DFT results

formula & space group & case & theory & result \\
\hline
rhombohedral TaCuO3 & R-3c & - & DFT (PBEsol) & volumetric mass density 8.897 g/cm3; mean nearest-neighbor separation 1.975 Å; lattice parameter along the a axis 5.160 Å; lattice parameter c 14.21 Å; mean interatomic distance between copper and its 3 nearest neighbouring atoms 1.969 Å \\
tetragonal PdNiPt2Si2 & P-4m2 & 2/2 superlattice & DFT (PBEsol) & volumetric mass density 11.65 g/cm3; mean nearest-neighbor separation 2.399 Å; lattice parameter along the a axis 3.975 Å; lattice parameter c 11.04 Å; mean interatomic distance between palladium and its 4 nearest neighbouring atoms 2.453 Å; mean interatomic distance between nickel and its 4 nearest neighbouring atoms 2.386 Å \\